First-principles data

## zinc-blende indium phosphide, P_{In}–P_{In}, charge 0, C1 symmetry, local vibrational mode: the 11th highest of 15 found about its light atoms, in a phonon gap
DFT-r2SCAN results
remark: its lab check passed, but had no case like this; further local modes may be missing
harmonic vibrational wavenumber: 232 cm⁻¹